Calculations on monoclinic CdSSe2 in C2/m with SevenNet-0 (machine-learned potential) yield a shear modulus (Hill average) of 10.61 GPa, a Young's modulus (Hill average) of 29.92 GPa, a highest zone-centre vibration of the computed cell of 220.4 cm⁻¹, a Poisson's ratio (Hill average) of 0.410, a longitudinal speed of sound in a polycrystal of 3.637 km/s and a transverse speed of sound in a polycrystal of 1.422 km/s.

Calculations on monoclinic In2Cu5Ir5 in P2/m (1 + 1 superlattice) with MACE-MPA-0 (machine-learned potential) yield a shear modulus (Hill average) of 45.74 GPa, a Young's modulus (Hill average) of 125.5 GPa, a Poisson's ratio (Hill average) of 0.372, a longitudinal speed of sound in a polycrystal of 3.973 km/s, a transverse speed of sound in a polycrystal of 1.796 km/s and an elastic Debye temperature of 246.0 K.